At the HSE06 level, V_O + N near the interface of a-Al₂O₃ on a-InGaZnO₄ (within non-crystalline Al₂O₃, 2.0 Å from interface no. 1) (remark: one site in one model; this method missed its lab check) shows a Fermi-contact term A_iso for N-14, atom of highest spin density, q = 0 of 22.4 MHz.
According to HSE06 on r2SCAN geometries, an In atom (bonded to 5 O; 2.53 Å from the defect) at an O vacancy (charge 0; the missing O was bonded to 1 In, 1 Ga and 1 Zn; nearest metals Zn at 1.6 Å, Ga at 1.8 Å, In at 2.5 Å, Zn at 2.6 Å and In at 3.1 Å) in amorphous InGaZnO4 of low density (5.24 g/cm³) (remark: such values missed their lab check, which had only other elements; a learned potential made the glass) has a ¹¹⁵In quadrupolar coupling constant C_Q of -379 MHz.
At the RPBE//rev-vdW-DF2 level, the surface reaction Al(CH₃CH(CH₂)CH₃)Cl(ads) → AlCl(ads) + CH₃CH(CH₂)CH₃(ads) on IrAl(110) with Al/Ir termination shows an energy barrier for the surface reaction from the adsorbed initial state of 0.87 eV.
According to HSE06 on r2SCAN geometries, an ordered alloy formed by replacing 1 out of every 2 Al atoms with Ga in aluminum nitride in P6₃mc (wurtzite, charge-neutral AlGaN₂ supercell, space group P3m1, Ga occupying entire (0001) planes, uniaxial tension along [0001], other stress components relaxed) (remark: not checked against measurements; earlier instabilities weren't tested) has an estimated ideal tensile strength σ_ideal at the r2SCAN peak-stress strain of 38.3 GPa.
According to r2SCAN, an In atom (bonded to 5 O; to 6 O without the defect; 2.10 Å from the defect) at an O vacancy (charge +2; the missing O was bonded to 4 In; nearest metals In at 2.1 Å, In at 2.2 Å, In at 2.9 Å, In at 3.0 Å and In at 3.9 Å) in In₂O₃ with an amorphous structure (remark: such values missed their lab check, which had only other elements; a learned potential made the glass) has a ¹¹⁵In quadrupolar coupling constant C_Q of 221 MHz and an EFG tensor asymmetry of 0.55.
At the transition-state theory on ωB97M-V//r2SCAN+rVV10 with a CCSD(T) cluster correction level, the reaction N-H* + SiH2I2 → N-SiH2I* + HI (first ligand exchange) on β-Si₃N₄(0001) surface with 6.0 NH₂/nm² and 6.0 NH/nm² (1.50 nm² simulation cell) (remark: r2SCAN+rVV10 missed its lab check on barriers; the products lie above the transition state) shows a log10 of the gas-surface reaction rate in s⁻¹ per free site at a reactant gas pressure of 1 Torr and 100 °C of 3.5, a log10 of the gas-surface reaction rate in s⁻¹ per free site at a reactant gas pressure of 1 Torr and 200 °C of 2.6, a log10 of the gas-surface reaction rate in s⁻¹ per free site at a reactant gas pressure of 1 Torr and 300 °C of 2.0, a log10 of the gas-surface reaction rate in s⁻¹ per free site at a reactant gas pressure of 1 Torr and 400 °C of 1.6, a lg(k/s⁻¹), adsorbed state → TS, at 100 °C of 9.1 and a lg(k/s⁻¹), adsorbed state → TS, at 200 °C of 9.8.
At the harmonic transition-state theory on rev-vdW-DF2 level, CH₃CCH* → CH₃CC* + H* on the Al-terminated θ-CuAl₂(001) surface (remark: this method missed its lab check on barriers; the surface itself rearranges) shows a log10 k_b (s⁻¹ per site, unit coverages) at 300 °C of 8.2.
According to r2SCAN, a Ga atom (neighbours O at 1.84, 1.85, 1.89 and 1.92 Å; nearest metal Ga at 3.14 Å; 4.67 Å from the defect) at an O vacancy (charge +1; the missing O was bonded to 2 Ga and 1 Zn; nearest metals Ga at 1.9 Å, Zn at 1.9 Å, Ga at 2.5 Å, Zn at 3.0 Å and Ga at 3.4 Å) in amorphous gallium zinc oxide with an atomic Ga:Zn ratio of 1:1 (remark: a learned potential made the glass; this form is never the stable one in HSE06) has an integrated s spin density within the atom's PAW sphere of 0.001 electrons, an on-site p spin magnetisation within the PAW radius of 0.002 electrons and an atomic d spin population ρ_d within the PAW radius of 0.001 electrons.
At the PBEsol (partly with r2SCAN force constants) + T-matrix and Boltzmann transport level, a Zn_Ga center in beta-gallium(III) oxide in C2/m (Ga tetrahedral site, q = -1, defect density 1e20 cm⁻³, without phonon–carrier scattering, orientation-averaged) (remark: the same calculation in r2SCAN missed its lab check on dopants that give free carriers) shows a lattice thermal conductivity at room temperature with defect scattering from the mass difference only of 17.0 W m-1 K-1.
According to ωB97X-D3(BJ), gaseous SiMe3(OEt) (name: ethoxytrimethylsilane) has a Hirshfeld charge on Si of 0.43 e, a least positive q_Hirshfeld on one Me ligand of -0.10 e, a highest signed partial charge on one Me ligand (Hirshfeld partitioning) of -0.08 e and a Hirshfeld charge of the OEt ligand of -0.16 e.
At the optB88-vdW//rev-vdW-DF2 level, the reaction AlH(CH3)* → AlH* + CH3* on Al/Rh-terminated RhAl(110) (remark: the same calculation in rev-vdW-DF2 missed its lab check; a bond is so stretched that an adsorbate may be little more than its pieces; the barrier may be far too high, as the path may not begin at the reactant's lowest pose) shows an energy barrier for the surface reaction from the adsorbed initial state of 1.28 eV.
At the r2SCAN level, the F_O-N_O associate in disilicon dinitride oxide in Cmc2₁ (charge 0, Cs symmetry, atom: the defect's N, with 2 Si as neighbours) shows a largest principal self-force constant with all other atoms frozen of 72.9 eV/Å², an on-site force constant along the intermediate principal axis (all other atoms fixed) of 11.3 eV/Å² and a self-force constant along the softest principal axis with the rest of the lattice frozen of 4.81 eV/Å².